Calculated properties

A15 V3Pb, -1.6% uniaxial strain along [111] by DFT-PBE → unit-cell parameter a 5.019 Å, density ρ 9.458 g/cm3, mean NN distance 2.584 Å, shortest V–neighbor distance in the first coordination shell 2.510 Å, longest V bond length in the first coordination shell 3.151 Å, strain averaged over the two transverse directions 0.763 % [observed: unstrained V3Pb (A15, Pm-3n): a = 4.937 Å]